We ran DFT (r2SCAN) on LiNd2RuO6 (space group P21/c) (remark: 4f moments left out) and found that its highest magnetic moment on any atom is 1.56 μB, its volume magnetization μ_0M is 0.00 T and its ferromagnetic stabilization energy relative to the lowest competing magnetic order is -16 meV per magnetic atom.